DFT results

DFT-PBEsol predicts that triclinic Ba1 Bi1 Cl3 I3 Li1 (P1) has a mean bond length at the I site for 3-fold coordination of 3.201 angstrom.
HSE06+D3 gives monoclinic ordered LiYI0.5Br3.5 (Cm) a mean bond length at the I site for 3-fold coordination of 2.943 angstrom and a mean bond length at the Br site for 3-fold coordination of 2.798 angstrom.